DFT results

Ni(tmeda) adsorbed on Al-terminated Ni2Al3(10-11), tmeda: tetramethylethylenediamine
functional: rev-vdW-DF2
net Bader charge on the adsorbate: -1.38 e
work function change on adsorption (one adsorbate per 1.21 nm²): -1.34 eV
highest harmonic wavenumber of the adsorbate: 3034 cm-1

NH2 adsorbed on Si-terminated tetragonal WSi2(112) precovered with 14.5 Si per nm², 1.24 nm² cell
functional: rev-vdW-DF2
remark: the search may have missed a lower arrangement of the layer
net Bader charge on the adsorbate: -0.74 e
work function change on adsorption: -0.34 eV
highest harmonic wavenumber of the adsorbate: 3539 cm-1

Al(CH3)3Cl adsorbed on Al-terminated NiAl(100)
functional: rev-vdW-DF2
remark: a bond is so stretched that an adsorbate may be little more than its pieces; some starts fell apart, so it may be short-lived
net Bader charge on the adsorbate: -1.21 e
work function change on adsorption (one adsorbate per 1.0 nm²): -0.23 eV
highest harmonic wavenumber of the adsorbate: 3025 cm-1

InMe3 adsorbed on bare Ge(111), with adatoms and rest atoms (2×2), coverage 0.60 per nm², intact
functional: r2SCAN+rVV10
remark: at best metastable, as a reacted form is lower in r2SCAN+rVV10
net Bader charge on the adsorbate: -0.14 e
vacuum level shift on adsorption: 0.23 eV

MeCpPtMe3/Ni(111), bare surface, coverage 1.20 per nm², intact
functional: r2SCAN+rVV10
remark: partly dissociated, with a bond stretched by over 18%
net Bader charge on the adsorbate: -0.68 e
work function change on adsorption: -1.05 eV
magnitude of the adsorbate's Hirshfeld spin moment: 0.15 μB

CO adsorbed on α-quartz SiO2(0001) with 9.7 F per nm², coverage 0.70 per nm², intact
functional: r2SCAN+rVV10
net Bader charge on the adsorbate: 0.02 e
vacuum level shift on adsorption: -0.05 eV

CH₃CH on the (101) face of Al/Cu-terminated θ-CuAl₂
functional: rev-vdW-DF2
net Bader charge on the adsorbate: -1.16 e
work function change on adsorption (one adsorbate per 1.41 nm²): -0.16 eV
highest harmonic wavenumber of the adsorbate: 3000 cm-1

N₂H₄ on Rh(111) precovered with C5HF6O2 (hfac) at 1.3 per nm², 1.57 nm² cell, hfac: hexafluoroacetylacetonate
functional: rev-vdW-DF2
net Bader charge on the adsorbate: 0.38 e
work function change on adsorption: -0.65 eV
highest harmonic wavenumber of the adsorbate: 3400 cm-1

CF3CO adsorbed on Ir(111) precovered with 5.8 O per nm², 1.03 nm² cell
functional: rev-vdW-DF2
net Bader charge on the adsorbate: -0.31 e
work function change on adsorption: 0.14 eV
highest harmonic wavenumber of the adsorbate: 1404 cm-1

RhCl₃(ads) on (Al,Rh)-terminated RhAl(110) with CH₃(ads) already present at 7.9 nm⁻², 1.01 nm² cell
functional: rev-vdW-DF2
remark: an adsorbed state may be short-lived
net Bader charge on the adsorbate: -1.70 e
work function change on adsorption: 0.67 eV
highest harmonic wavenumber of the adsorbate: 343 cm-1

WCl₅ adsorbed on monolayer WS₂ (freestanding), coverage 0.72 per nm², intact
functional: r2SCAN+rVV10
net Bader charge on the adsorbate: -0.02 e
vacuum level shift on adsorption: -0.11 eV
magnitude of the adsorbate's Hirshfeld spin moment: 1.00 μB

CH2 adsorbed on Ru(0001) precovered with 1.3 hfac per nm², 1.59 nm² cell, hfac: hexafluoroacetylacetonate
functional: rev-vdW-DF2
net Bader charge on the adsorbate: -0.43 e
work function change on adsorption: -0.11 eV
highest harmonic wavenumber of the adsorbate: 2945 cm-1